Simulation summary

Q: What does DD-RSH-CAM give for As₂GaInORb₂ in No. 8 (under 2 GPa pressure)?
A: The calculated band gap is 2.05 eV.

Task: estimate the LDA result for Cl₆CoRh in No. 148 (under 6 GPa pressure).
Answer: electronic density of states near the Fermi level (within about 0.2 eV) 1.144 states/eV per atom, degree of spin polarisation around EF -20.69 % and largest atomic spin magnetic moment 2.095 μB